First-principles data

- WN(0001)/w-Zn₀.₆₇Mg₀.₃₃O(0001)/WN(0001) junction in short circuit with N termination of both electrodes, film 8 cation planes thick, ordered alloy with zigzag chains of the rarer cation, NiAs-type WN electrodes strained to fit it, ideal sharp interfaces, uniformly polarized single domain, first plane at the interface the polarization points away from: r2SCAN+rVV10 (remark: not checked against measurements; an electrode reconstructed) average Bader charge of the cations in cation plane 1 1.45 e, average Bader charge of the cations in cation plane 2 1.43 e, average Bader charge of the cations in cation plane 3 1.41 e, average Bader charge of the cations in cation plane 4 1.41 e, average Bader charge of the cations in cation plane 5 1.41 e, average Bader charge of the cations in cation plane 6 1.41 e
- wurtzite Al₀.₆₇Sc₀.₃₃N(0001) film sandwiched between two Pt(111) electrodes under short-circuit boundary conditions, 8 cation planes thick, ordered alloy with zigzag chains of the rarer cation, fcc Pt strained to fit the film, abrupt single-domain model, polarized from bottom to top, with one added N atom in the layer of cation plane 7 from the bottom, one per 55 Å², neutral cell, planes counted from the interface that the polarization points away from: r2SCAN+rVV10 (remark: not checked against measurements) average Bader charge of the cations in cation plane 1 2.23 e, average Bader charge of the cations in cation plane 2 2.23 e, average Bader charge of the cations in cation plane 3 2.23 e, average Bader charge of the cations in cation plane 4 2.23 e, average Bader charge of the cations in cation plane 5 2.23 e, average Bader charge of the cations in cation plane 6 2.23 e
- short-circuited TiN(111)/Pca2_1-Hf₀.₅Zr₀.₅O₂(001)/TiN(111) heterostructure with each electrode terminated by its Ti plane, 8 cation planes thick, ordered alloy, rock-salt TiN strained to fit the film, abrupt single-domain model, polarization counted from cubic fluorite, with 1/2 O added and 1/2 H added for each outermost cation at its top interface, polarized away from the top interface, planes counted from the interface that the polarization points away from: r2SCAN+rVV10 (remark: not checked against measurements; the film became distorted at an interface) average Bader charge of the cations in cation plane 1 2.60 e, average Bader charge of the cations in cation plane 2 2.67 e, average Bader charge of the cations in cation plane 3 2.67 e, average Bader charge of the cations in cation plane 4 2.67 e, average Bader charge of the cations in cation plane 5 2.67 e, average Bader charge of the cations in cation plane 6 2.63 e